We ran MS2 on In2Al3P4Sb in Imm2 (remark: doubtful) and found that its mean electron mass is 0.35 m_e.
When C14H8N2Se3 in Pca21 (8 GPa) is calculated with r2SCAN+D4, the mean electron mass is 1.81 m_e.
We ran PBEsol+D3(BJ) on C4F6 in R-3m (remark: doubtful) and found that its mean electron mass is 8.12 m_e.
We ran PBEsol+D3(BJ) on Rb3NaAu2As2 in Pm and found that its mean electron mass is 0.31 m_e.
When PbBi2S4 in R-3m is calculated with HSE06, the mean electron mass is 0.23 m_e.
We ran r2SCAN+rVV10 on GeBi4STe6 in P-3m1 and found that its mean electron mass is 0.26 m_e.
When Na2SrSe2 in P-3m1 (-2% biaxial strain in the (11-20) plane) is calculated with r²SCAN, the mean electron mass is 0.25 m_e.
We ran r²SCAN on quartz-type GeO2 and found that its mean electron mass is 0.41 m_e.